Simulation summary

Task: estimate the DFT (r2SCAN) result for Pt3NaSi2 [Imma].
Answer: density 11.10 g/cm³, cohesive energy 5.30 eV/atom and states at Fermi level 0.393 per eV per atom

Task: estimate the DFT (r2SCAN) result for WIn2O6 [P212121].
Answer: bulk modulus 166 GPa